At the r2SCAN+rVV10 level, BiGaSe in Pnma shows a shear modulus of 22 GPa and a Young's modulus of 54 GPa.
According to r2SCAN, Lu$_{31}$SbO$_{32}$(O$_{2}$)$_{16}$ in Cm has a volume of 12.2 Å³/atom.
According to HSE06 with spin-orbit coupling where it matters, at 300 K, Cu2GaAlSe4 in I-4 has a density-of-states mass of the holes in HSE06 of 0.67 mₑ.
At the r2SCAN+rVV10 level, the (110) surface of Rh2NbIn in I4/mmm shows a surface energy of 2.37 J/m2.
When AlN (P63mc) is measured, the band gap is 6.3 eV (direct). According to GW (G0W0@r2SCAN), AlN has a calculated band gap of 6.41 eV.
According to r2SCAN, against HSE06's band edges, the $\mathrm{Ti_{i}}$ defect in Mg$_{2}$ZrO$_{4}$ in C2/m has a defect's donor level, below the conduction-band bottom of 0.61 eV and a defect's deepest level, from the nearer band edge of 2.62 eV.
According to r2SCAN, La$_{7}$Co$_{2}$In$_{3}$ in Cmmm has a formation energy of -0.34 eV/atom.
According to r2SCAN+U, Mo$_{2}$O$_{5}$ in Pmmn has an overpotential of oxygen evolution of 0.83 V, a free energy of the step from OH to O of 1.50 eV and a distance from 1.6 eV of the free energy of the step from OH to O of 0.10 eV.